Crystal & Space group & Case & Theory & Remark & Mean electron mass [electron masses] \\
\hline
orthorhombic Tl$_2$PbSnICl$_5$ & Pmmm & - & DFT (LDA) & - & 0.20 \\
tungsten sulfide selenide (WSeS) & - & ultrathin sheet & LAK & - & 0.32 \\
Sn$_2$Ge$_2$P$_2$IBr & - & ultrathin sheet, +1.5% biaxial strain in its plane & DFT-PBEsol & doubtful & 0.35 \\
monoclinic La$_3$ScO$_6$ & Cm & - & DFT (LDA) & - & 2.38 \\
orthorhombic SrCa$_3$Zn$_2$As$_4$ & Amm2 & - & DFT (r2SCAN) & - & 0.82 \\
tetragonal Hf$_3$SnO$_8$ & P$\bar{4}$m2 & at 6 GPa & DFT-PBE & - & 0.45 \\
CaAg2GeO4 & I-42m & +1.6% uniaxial strain along [100] & DFT (LDA) & - & 0.22 \\
tetragonal Cd$_4$SeTe$_3$ & I$\bar{4}$2m & on the lattice of Hg4SeTe3 & DFT (r2SCAN) & - & 0.09 \\